DFT results

Task: estimate the r²SCAN result for the AlN(0001)/Sc3In interface.
Answer: interface energy -0.36 J m⁻²

Q: What does r²SCAN give for the CdSe(0001)/Ni3Ge interface?
A: The interface energy is 0.70 J m⁻².

Q: What does r²SCAN give for the CdS(10-10)/VPd3 interface?
A: The interface energy is 0.81 J m⁻².

Q: What does r²SCAN give for the BAs(001)/PtGa2 interface?
A: The interface energy is 0.88 J m⁻².

Task: estimate the r²SCAN result for the AlGaAs2(001)/WN interface.
Answer: interface energy -1.73 J m⁻²

Q: What does r²SCAN give for VPd2 on AlN(000-1)?
A: The interface energy is 2.07 J m⁻².

Task: estimate the r²SCAN result for the InAs(001)/La4Rh3 interface.
Answer: interface energy -1.30 J m⁻²

Task: estimate the r²SCAN result for the ZnS(110)/Zr2Si interface.
Answer: interface energy 0.20 J m⁻²

Q: What does r²SCAN give for the Si(001)/TaSi2 interface, with interfacial W?
A: The interface energy is 1.44 J m⁻².

Q: What does r²SCAN give for Ni2Ga3 on 6H-SiC(0001)?
A: The interface energy is 2.10 J m⁻².

Task: estimate the r²SCAN result for the In2AsP(110)/MoIr3 interface.
Answer: interface energy 1.15 J m⁻²

Task: estimate the r²SCAN result for the diamond(001)/ZrSi interface.
Answer: interface energy 2.87 J m⁻²

Task: estimate the r²SCAN result for the AlN(10-10)/YB2 interface.
Answer: interface energy 2.04 J m⁻²

Q: What does r²SCAN give for the AlP(001)/Ni2Ga3 interface?
A: The interface energy is 1.25 J m⁻².

Q: What does r²SCAN give for the Si(001)/V2Ga5 interface?
A: The interface energy is 1.08 J m⁻².

Q: What does r²SCAN give for the GaN(10-10)/VPt3 interface?
A: The interface energy is 1.41 J m⁻².